At the PBEsol on HSE06 geometries level, B on Si's site next to In on Si's site in diamond cubic Si in Fd-3m (charge -1, spin 1/2, about C3v symmetry, nucleus: Si with 3 Si at 2.32 to 2.35 Å and 1 In at 2.56 Å, 4.19 Å from the atom with the most spin, mean of 3 alike) (remark: the isotropic part lacks core polarization) shows a ²⁹Si isotropic hyperfine coupling constant of -2.94 MHz and an anisotropic HF interaction constant b for ²⁹Si (defined by A∥ = a + 2b) of -2.45 MHz.